Computed values

[r2SCAN] TiNi2Cu [Pmmn]: K0 = 194 GPa
[r2SCAN+U+rVV10] VB2O4 [C2/c]: K0 = 209 GPa
[r2SCAN+rVV10] monoclinic RbHg₃Br₇ [C2/m, No. 12]: K0 = 14 GPa
[r2SCAN+U] TmCoO3 [Pnma]: K0 = 231 GPa
[r2SCAN] monoclinic Rb₂Cd₃O₄ [Cm, No. 8]: K0 = 50 GPa
[r2SCAN] Mg2ZnO3 [Immm]: K0 = 175 GPa
[r2SCAN+U] monoclinic Li₃Ni₄SbO₈ [C2/m, No. 12]: K0 = 141 GPa
[r2SCAN] rhombohedral Ca₂AsI [R3̄m, No. 166]: K0 = 34 GPa
[r2SCAN+U] triclinic Li₃V₅O₁₀ [P1̄, No. 2]: K0 = 97 GPa
[r2SCAN] orthorhombic YIr₂B₂ [Fddd, No. 70]: K0 = 210 GPa
[r2SCAN+rVV10] monoclinic In₄(P₂S₆)₃ [P2₁/c, No. 14]: K0 = 28 GPa
[r2SCAN] L21 Fe₂VAl: K0 = 239 GPa
[r2SCAN] FeAl3Si2 [I4cm]: K0 = 127 GPa
[r2SCAN] cubic Zr₃Ga₂N [P4₁32, No. 213]: K0 = 150 GPa
[r2SCAN] tetragonal Sr₂Pt₄As₃ [I4̄m2, No. 119]: K0 = 111 GPa
[r2SCAN] H-type La₂Si₂O₇: K0 = 89 GPa